First-principles data

1. H-terminated Si(100)-(2×1) (one H per dimer atom), Sb atom (in C4H12N2Sb; bonded to 2 N, and to Si of the surface) of the adsorbed product of the step Si-H* + Sb(NMe2)3 → Si-Sb(NMe2)2* + HNMe2, adsorbed at a surface density of 0.85 × 10¹⁴ per cm²: PBEsol ΔSCF on r²SCAN+rVV10 geometries (remark: not checked against measurements; the product may have lower forms; less sure, as electrons probably drifted into a level that the hole pulls down) core-level Sb 3d5/2 binding-energy shift (relative to Sb bonded to 3 N in gaseous Sb(NMe2)3) -1.37 eV
2. α-cristobalite SiO2(101) with 4.9 single silanols per nm², Sb atom (in C6H18ClGaSbSi2; bonded to Ga and 2 Si) of the adsorbed product of the step O-GaCl2* + Sb(SiMe3)3 → O-GaCl(Sb(SiMe3)2)* + SiMe3Cl (earlier: GaCl3 monomer binds at O-H and loses Cl as HCl), coverage 0.61 per nm²: HSE06 ΔSCF on r²SCAN+rVV10 geometries (remark: not checked against measurements; the product may have lower forms; less sure, as electrons probably drifted into a level that the hole pulls down) core-level Sb 3d5/2 binding-energy shift (relative to Sb bonded to 3 Si in gaseous Sb(SiMe3)3) 0.39 eV